Simulation summary

According to r²SCAN, cubic Pb2ScNbO6 (space group Fm-3m) has a harmonic average of the effective mass of holes over crystal directions of 0.491 m_e.
At the PBEsol+D3(BJ) level, Ge₃Si₄C₃ (space group Cm, #8) (under 4 GPa) (remark: doubtful: the k-mesh, or the interpolation on it, may be too coarse) shows a density of states N(E) averaged over approximately EF ± 0.2 eV of 0.101 states/eV per atom.
According to PBEsol, La2Pd4Pt2Ga (space group C2/m) has an E_form of -0.85 eV per atom.
At the PBEsol+DMFT level, Ni₂FeCa₄C₅ (space group C2/m, #12) ((001) biaxial strain, ε = +3%) (remark: not the ground state) shows a largest persistent d-electron local moment in the paramagnet of 2.109 μ_B and a max. instantaneous d moment of 2.412 μ_B.
At the LDA level, NaAuTe (space group P63/mmc) shows a bulk modulus of 43 GPa.
According to PBEsol, ordered Mg₀.₂₅Hg₀.₇₅S₀.₅Se₀.₅ (space group R3m, #160) ((0001) biaxial strain, ε = +1%) has a calculated energy band gap of 0.00 eV.
At the LDA level, Zn₂LaSrSi₂ (space group P3̄m1, #164) ((0001) biaxial strain, ε = +1.5%) shows a calculated energy band gap of 0.00 eV.
According to r²SCAN, Ni₃Co₃PtMn (space group Amm2, #38) (remark: doubtful: it includes the strain energy of another functional's geometry) has an E_form of -0.08 eV per atom.
At the r²SCAN level, Ti2PtNi (space group P21/m) shows an avg. NN distance at the Ti site (7 neighbors) of 2.657 Å.
At the PBEsol level, ZnSr₃ (space group P4/mmm, #123) ((001) biaxial strain, ε = +3%) shows a density of states N(E) averaged over approximately EF ± 0.2 eV of 0.951 states/eV per atom, a mean Fermi velocity ⟨vF⟩ of 3.310 10⁵ m/s, a strain energy of 5.231 meV per atom and an avg. in-plane stress (+ = tension) of 0.864 GPa.
According to PBEsol, AlHf₂C (space group P6₃/mmc, #194) (with the lattice vectors of Ta₂AlC) has a bulk modulus of 242 GPa.
At the GW (G₀W₀@r2SCAN) level, Zr3TiO8 (space group I-42m) (+0.8% biaxial strain in the (001) plane) shows a calculated energy band gap of 5.29 eV.
According to HSE06, α-NbO₂ (space group I4₁/a, #88) (under 3 GPa) has a relative volume change of -1.145 %.
At the PBEsol level, ordered Ge₀.₈₇₅Si₀.₁₂₅ (space group P4̄m2, #115) ((001) biaxial strain, ε = -1.6%) shows a volume per atom of 22.1 Å³ per atom.
At the r²SCAN level, Bi₃As₅Te₆ (space group Pm, #6) shows a volume per atom of 30.4 Å³ per atom.
According to PBEsol, Co₄TiGe₃ (space group I4/mmm, #139) has a density of states N(E) averaged over approximately EF ± 0.2 eV of 0.908 states/eV per atom, a near-EF spin polarization of -47.66 %, a G_VRH of 30.69 GPa, a VRH-averaged elastic modulus E of 87.17 GPa, a C11 of 265.4 GPa and a C12 of 118.0 GPa.